DFT results

Task: estimate the AM05 result for SiSn (R3m).
Answer: density of states within about 0.4 eV of the Fermi level 0.132 states/eV per atom

Q: What does PET-OMat-S (machine-learned potential) give for V_Hg^× in ZnHgSSe (R3m) (28-atom supercell, referenced to the pure elements)?
A: The formation energy is 1.2 eV.

Task: estimate the MACE-MPA-0+D3(BJ) (machine-learned potential) result for GaScZnO4 (Imma).
Answer: formation energy -2.5 eV/atom

Q: What does rev-vdW-DF2 give for Zr_Hf^× in ZrHfSe2Te2 (P-3m1) (24-atom supercell)?
A: The density of states within about 0.4 eV of the Fermi level is 0.273 states/eV per atom.